Computed values

Formula & Symmetry & Case & Method & Remark & Result & experiment \\
\hline
Mn4Al11 & P-1 & - & r2SCAN meta-GGA & - & net moment 0.14 μB/atom & - \\
rhombohedral ordered ZnGa$_{0.5}$Al$_{1.5}$O$_{4}$ & R-3m & - & r2SCAN meta-GGA & - & electronic permittivity by r2SCAN 3.37 & - \\
rhombohedral Th$_{4}$Ni$_{4}$Sn$_{4}$H & R3m & no spin & r2SCAN meta-GGA & - & density 9.53 g/cm³; cohesive energy 5.09 eV/atom; states at Fermi level 0.449 per eV per atom & - \\
hexagonal Al$_{3}$BC$_{3}$ & P6$_{3}$/mmc & - & r2SCAN meta-GGA & - & energy of formation -0.21 eV/atom & - \\
cristobalite-type BPO4 & I-4 & - & r2SCAN meta-GGA & - & Fröhlich coupling α of the electrons 1.43; binding of the electrons' large polaron 195.4 meV; electronic permittivity behind the polarons 2.53; static permittivity behind the polarons 4.8; mean energy of the longitudinal polar phonons 134 meV & - \\
tetragonal Ba$_{2}$ZnO$_{2}$Te & P4/mmm & - & r2SCAN meta-GGA & - & calculated least direct gap 0.37 eV & - \\
GaN, doped with 10^15.6 cm⁻³ Mg, grown at 1250 °C with anion share 1 and 10^0 bar of hydrogen & - & - & our DFT code (r2SCAN) & hydrogen from H2 or its compound with the anion, whichever gives it the lower chemical potential & Fermi level at 300 K 0.269 eV & - \\
hexagonal Ba$_{2}$La$_{5}$Cu$_{12}$ & P6/mmm & - & r2SCAN meta-GGA & - & density 6.37 g/cm³; energy above competing phases 8 meV/atom; cohesive energy 3.87 eV/atom; states at Fermi level 0.70 per eV per atom & - \\
monoclinic Pt$_{4}$PbAs$_{4}$P$_{2}$ & Cc & - & r2SCAN meta-GGA & - & net moment 0.00 μB/atom & - \\
four-coordinate vacancy in ZrO$_{2}$ at a relative chemical potential Δμ(O) of −4 eV & - & - & VASP (PBEsol, Makov-Payne) & Fermi level 2 eV below the conduction edge & formation energy 0.398 eV & - \\
GaIn$_{3}$As$_{3}$Sb subjected to a strain of −1% & - & - & golden rule on k·p from HSE with spin-orbit coupling, exact exchange interpolated by composition & - & radiative coefficient B 0.303 10⁻¹⁰ cm³/s & - \\
triclinic Cs$_{4}$Rb$_{6}$Cd$_{2}$O$_{7}$ & P-1 & point defect O$_\text{i}$ & r2SCAN meta-GGA & - & binding energy of one added O atom 1.13 eV; volume that one added O atom takes up 20.6 Å³; change of the cell's net moment with one O atom added 0.00 μB & - \\
layer of TiN (thickness 2 nm) with Sc and C atoms along the Σ = 5 (210) CSL boundaries & - & - & VASP (PBEsol), unrelaxed & - & log10 of the lifetime in hours 0.070; solution energy of copper 0.446 eV; migration barrier of copper 1.03 eV; boundary energy 2.38 J/m² & - \\
ZnTe containing 10^15.6 Li atoms/cm³, grown at 1000 °C and anion richness 0.7 (0 = anion-poor, 1 = anion-rich) & - & - & our DFT code (r2SCAN) & - & log10 of the holes per cm³ 18.94; log10 of the compensating charge per cm³ 12.54; log10 of the solubility per cm³ 20.64; supersaturation -1.49 eV & - \\
NbO2Br & P21/m & - & HSE06 hybrid DFT & - & calculated least direct gap 2.88 eV & - \\
CsKMg2F6 & P-6m2 & - & r2SCAN meta-GGA & - & volume 16.5 Å³/atom & - \\
orthorhombic LiYTiO$_{4}$ & Pnma & - & r2SCAN meta-GGA & - & volume 13.1 Å³/atom & - \\
orthorhombic ordered Hf$_{0.5}$Zr$_{0.5}$(101) slab & Pmma & - & r2SCAN+rVV10 & - & surface energy 2.19 J/m2 & - \\
RbBeAs & P63/mmc & (0001) surface & r2SCAN+rVV10 & may be polar & surface energy 1.09 J/m2 & - \\
monoclinic Na$_{2}$Zn$_{2}$O$_{3}$ & P2$_{1}$/c & - & HSE06 hybrid DFT & - & calculated band gap 2.72 eV & - \\
orthorhombic LaAl$_{4}$ & Imma & - & r2SCAN meta-GGA & - & energy of formation -0.34 eV/atom & LaAl4 (β'): formation enthalpy -176 kJ/mol \\
orthorhombic CaRhGe & Pnma & - & r2SCAN meta-GGA & - & energy of formation -0.80 eV/atom & - \\
tetragonal Ca$_{2}$Sc$_{3}$CO$_{4}$ & I4/mmm & no spin & r2SCAN meta-GGA & - & density 3.90 g/cm³; cohesive energy 6.28 eV/atom; states at Fermi level 0.154 per eV per atom & - \\
hexagonal TcCoAl$_{4}$ & P6$_{2}$22 & - & r2SCAN meta-GGA & - & volume 13.5 Å³/atom & - \\